DFT results

## Ba3InP (C2/m)
r2SCAN+rVV10 results
EFG tensor eigenvalue V<sub>zz</sub> for In: 5.26 ×10²¹ V/m²
(V<sub>xx</sub> − V<sub>yy</sub>)/V<sub>zz</sub> at the In site: 0.29
In quadrupolar coupling constant C<sub>Q</sub> (absolute value): 98.1 MHz
In NQR frequency ν<sub>NQR</sub> (highest line): 16.2 MHz
EFG tensor eigenvalue V<sub>zz</sub> for P: -0.84 ×10²¹ V/m²
(V<sub>xx</sub> − V<sub>yy</sub>)/V<sub>zz</sub> at the P site: 0.60

## YZn<sub>3</sub> (Pnma)
r2SCAN results
EFG tensor eigenvalue V<sub>zz</sub> for Y: 2.71 ×10²¹ V/m²
(V<sub>xx</sub> − V<sub>yy</sub>)/V<sub>zz</sub> at the Y site: 0.20

## LuPuO<sub>4</sub> (P4/mmm)
r2SCAN+U results
EFG tensor eigenvalue V<sub>zz</sub> for Lu: -2.66 ×10²¹ V/m²
(V<sub>xx</sub> − V<sub>yy</sub>)/V<sub>zz</sub> at the Lu site: 0.00
Lu quadrupolar coupling constant C<sub>Q</sub> (absolute value): 225 MHz
Lu NQR frequency ν<sub>NQR</sub> (highest line): 48.1 MHz
EFG tensor eigenvalue V<sub>zz</sub> for O: -3.21 ×10²¹ V/m²
(V<sub>xx</sub> − V<sub>yy</sub>)/V<sub>zz</sub> at the O site: 0.93

## SrLaAuTeSe<sub>2</sub> (Cmcm)
r2SCAN+rVV10 results
EFG tensor eigenvalue V<sub>zz</sub> for Sr: -2.92 ×10²¹ V/m²
(V<sub>xx</sub> − V<sub>yy</sub>)/V<sub>zz</sub> at the Sr site: 0.11
Sr quadrupolar coupling constant C<sub>Q</sub> (absolute value): 21.5 MHz
Sr NQR frequency ν<sub>NQR</sub> (highest line): 3.58 MHz
EFG tensor eigenvalue V<sub>zz</sub> for La: 3.78 ×10²¹ V/m²
(V<sub>xx</sub> − V<sub>yy</sub>)/V<sub>zz</sub> at the La site: 0.30